Simulation summary

rMS-RPBEl predicts that Ir2AsPO8 (#44) (remark: doubtful: the cell and its end members may not have kept one structure) has an excess enthalpy over a mechanical mixture of I41md IrAsO4 and I41md IrPO4 of 11.02 meV/atom.